* rhombohedral InAlO₃ (R3c): LAK (remark: doubtful: it includes the strain energy of another functional's geometry) heat of formation -2.6 eV atom⁻¹
* monoclinic Mo₄S₄Se₃Te (Pm): r2SCAN+rVV10 heat of formation -0.8 eV atom⁻¹